[HSE06] Cu₂Mg₂O₅Zn in Imm2: volume = 11.8 Å³/atom